DFT results

CsNaSiF6 [P312] by DFT-r2SCAN => c-axis hole mass m_h,c 27 m_e
AuSbAs2 [R3m] by DFT-r2SCAN => partial DOS of Au 5d states at E_F per eV and Au atom 0.12, partial DOS of Sb 5s states at E_F per eV and Sb atom 0.036, partial DOS of Sb 5p states at E_F per eV and Sb atom 0.50, partial DOS of As 4s states at E_F per eV and As atom 0.042, partial DOS of As 4p states at E_F per eV and As atom 0.38
LiZr2(PO4)3 [R-3c] by DFT-r2SCAN => energy separation between the two highest valence bands 0.00 eV
Cr5O2(PO4)2 [P-1] by r²SCAN+U shifted to the HSE06 gap => principal index of refraction at λ = 589 nm with vibration direction 33° from c 1.85, index of refraction at 42° to the a-axis for a wavelength of 589 nm 1.86, real part of the refractive index at 589 nm with the electric field 12° off the b axis 1.91